| formula | system | functional | result |
|---|---|---|---|
| layered hexagonal Zn0.67Mg0.33O (layers constrained to be planar) doped with 8.33% Na on the cation sublattice and charge-compensated by 4.17% vacancies on the O sublattice | stress-free, one quasi-random Zn28Mg16Na4O46 cell | r2SCAN+rVV10 | effective coordination number of zinc 4.5; mean bond length of zinc atoms 2.034 Å; effective coordination number of magnesium 4.6; mean bond length of magnesium atoms 2.022 Å; effective coordination number of sodium 3.8; mean bond length of sodium atoms 2.170 Å |
| layered hexagonal (held flat) ZnO with Li on 8.33% of the cation sites and B on 8.33% of the cation sites | stress-free, one quasi-random Zn40Li4B4O48 cell | r2SCAN+rVV10 | effective coordination number of zinc 4.1; mean bond length of zinc atoms 1.999 Å; effective coordination number of lithium 3.8; mean bond length of lithium atoms 1.962 Å; effective coordination number of boron 2.7; mean bond length of boron atoms 1.371 Å |
| ZB ZnO:Li (Li on 4.17% of cation sites, compensating V_O on 2.08% of O sites) | stress-free, one quasi-random Zn46Li2O47 cell | r2SCAN+rVV10 | effective coordination number of zinc 3.9; mean bond length of zinc atoms 1.960 Å; effective coordination number of lithium 3.5; mean bond length of lithium atoms 1.911 Å; effective coordination number of oxygen 4.0; mean bond length of oxygen atoms 1.959 Å |